Calculated properties

At the RPBE + defect scattering theory level, Hf on Nb's site in Nb (space group Im-3m) shows a residual resistivity in the dilute limit of 1.02 μΩ cm per at.%. At the RPBE + defect scattering theory level, oxygen displaced off-center from the silicon lattice site in CaSi (space group Cmcm) (remark: not checked against measurements; a host atom left its site as it relaxed) shows a residual resistivity in the dilute limit (averaged over directions) of 59.2 μΩ cm per at.%.